Simulation summary

gas-phase conversion of Hf(N(CH3)2)4 to Hf(N(CH3)2)3(SiH3) by SiH4 with elimination of HN(CH3)2
functional: ωB97X-D3(BJ)
Hf-Si distance (new bond, first product): 2.74 Å
BO_Mayer(Hf–Si) of the new bond in product 1: 0.91
Hf Hirshfeld charge (first product): 0.59 e
H-N distance (new bond, second product): 1.01 Å
H–N Mayer bond order in the second product (new bond): 0.98

gas-phase formation of Hf(SiHCl2)F3 and HF from HfF4 and SiH2Cl2 by silylation
functional: ωB97X-D3(BJ)
Hf-Si distance (new bond, first product): 2.67 Å
BO_Mayer(Hf–Si) of the new bond in product 1: 0.74
Hf Hirshfeld charge (first product): 0.80 e
H-F distance (new bond, second product): 0.93 Å
H–F Mayer bond order in the second product (new bond): 0.97

gas-phase formation of Hf(SiHCl2)Cl3 and HCl from HfCl4 and SiH2Cl2 by silylation
functional: ωB97X-D3(BJ)
Hf-Si distance (new bond, first product): 2.65 Å
BO_Mayer(Hf–Si) of the new bond in product 1: 0.78
Hf Hirshfeld charge (first product): 0.53 e
H-Cl distance (new bond, second product): 1.28 Å
H–Cl Mayer bond order in the second product (new bond): 0.99